crystal & case & method & remark & result \\
\hline
interstitial O near the interface of SiO2 on the polar faces of 4H-SiC (model 3) & 1.0 Å into the amorphous SiO2 from interface 1, the Si face, (0001), of 4H-SiC against SiO2, bonded to 2 Si at charge 0, bonded to 2 Si at charge -2 & DFT-HSE06 & one site in one model; a metastable level; its rebonding leaves an atom further out short of a bond; the defect moves or rebonds away from this site; this method missed its lab check; includes rebonding & vertical transition level for charge -1 to -2 above the VBM of 4H-SiC 3.58 eV; Franck-Condon relaxation energy in charge state -2 after the vertical transition from -1 0.58 eV; configuration-coordinate difference ΔQ between the -1 and -2 charge states 2.9 amu^½ Å \\
near-interfacial C_i defect in the Al2O3-on-4H-SiC(0001) structure & 5.4 Å into the 4H-SiC from interface 2, the C face, (000-1), of 4H-SiC against Al2O3, bonded to 1 C + 2 Si at charge +2, bonded to 4 Si at charge -2 & DFT-HSE06 & one site in one model; its depth differs with its charge; this method missed its lab check; includes rebonding & vertical transition level for charge 0 to -1 above the VBM of 4H-SiC 3.15 eV; Franck-Condon relaxation energy in charge state -1 after the vertical transition from 0 0.54 eV; vertical transition level for charge -1 to 0 above the VBM of 4H-SiC 1.86 eV; Franck-Condon relaxation energy in charge state 0 after the vertical transition from -1 0.75 eV; configuration-coordinate difference ΔQ between the 0 and -1 charge states 5.3 amu^½ Å \\